## amorphous In-Ga-Zn oxide (In:Ga:Zn = 1:4:1), O atom (bonded to 2 Ga and 1 Zn; 3.47 Å from the defect) at an O vacancy holding one H (charge +1; as H on metal; the missing O was bonded to 3 Ga; nearest metals Ga at 1.8 Å, Ga at 2.0 Å, Ga at 2.2 Å, Ga at 3.1 Å and Zn at 3.1 Å)
r2SCAN results
remark: such values missed their lab check; a learned potential made the glass
C_Q (e²qQ/h) of ¹⁷O: 5.34 MHz
electric-field-gradient (EFG) asymmetry η: 0.80

## SiH3(NMe2) adsorbed on Si(111), with one H on each top Si atom, coverage 0.87 per nm², intact
r²SCAN+rVV10 results
remark: not checked against measurements
adsorption energy E_ads (negative = exothermic): -0.28 eV

## isolated neutral Sn–Hg atom pair, lowest electronic state found, head-on collision, by centre-of-mass energy
scalar-relativistic ωB97M-V results
remark: not checked against measurements
distance of closest approach at 1 eV: 2.245 angstrom
distance of closest approach at 3 eV: 2.066 angstrom
distance of closest approach at 10 eV: 1.817 angstrom
distance of closest approach at 30 eV: 1.566 angstrom
distance of closest approach at 100 eV: 1.286 angstrom
distance of closest approach at 300 eV: 1.027 angstrom

## ScCuGe in P-62m, r2SCAN structure
HSE06 results
Sharvin conductance per unit area through the (0001) plane: 0.155 ×10¹⁵ S/m²
Sharvin conductance per unit area through the (10-10) plane: 0.0868 ×10¹⁵ S/m²
Sharvin conductance per unit area through the (11-20) plane: 0.0838 ×10¹⁵ S/m²
Sharvin conductance per unit area through the (10-11) plane: 0.139 ×10¹⁵ S/m²

## electron-impact ion-pair formation from gas-phase MoHF3 giving MoHF2⁺ and F⁻
B2GP-PLYP-D3(BJ)//ωB97X-D3(BJ) results
remark: not checked against measurements
thermodynamic energy threshold E_thr at 0 K: 10.82 eV

## SiF3-OSi(OH)3 + OH⁻ + N(CH3)4⁺ reaction (aqueous, Si-O cleavage, SiO2 cluster model), 3 further explicit waters, etchant at 1 mol/L, its parts already together, associative path
ωB97M-V/SMD//B3LYP-D4 results
remark: this method missed its lab check
ΔG(separated reactants → reactant complex) at 25 °C: -34.7 kJ mol⁻¹
relative Gibbs energy of TS1 (Si-O bond forming and H transfer, 25 °C, separated reactants taken as zero): -30.2 kJ mol⁻¹
G(first intermediate, adduct) − G(separated reactants) at 25 °C: -96.5 kJ mol⁻¹
ΔG of TS2 vs. separated reactants (Si–O formation, 25 °C): -59.1 kJ mol⁻¹
G_rel of intermediate 2 (adduct, 25 °C, reference: reactants at infinite separation): -66.9 kJ mol⁻¹
Gibbs free energy of TS3 (3 H transfers) relative to the separated reactants at 25 °C: -27.3 kJ mol⁻¹

## a 4-atom Nb cluster on W(110), lowest form found, unreacted with the surface
r²SCAN+rVV10 results
remark: this method missed its lab check
energy gain per atom on clustering of isolated adatoms (positive if clustering is favourable): 0.41 eV
adatom detachment energy (one atom, final state an isolated adatom): 0.62 eV
formation energy per atom relative to the bulk metal: 0.02 eV
Eb = (E_slab + n E_atom − E_cluster/slab)/n: 6.74 eV
energy to split into supported clusters of 2 and 2 atoms: 0.86 eV

## low-density SiO2 glass, one Ar atom, at one cell's lowest site, centred 3.52 Å from the nearest atom of the undisturbed glass, closest contact Ar to O 3.52 Å, at rest
r²SCAN+rVV10 results
remark: the glass is a bond-switching model
highest harmonic normal-mode frequency of the gas species with the glass network fixed: 40 1/cm
harmonic wavenumber ν̃ of the 2nd highest guest mode in a rigid glass matrix: 30 1/cm
harmonic vibrational frequency of the guest's 3rd highest mode with the glass atoms frozen: 30 1/cm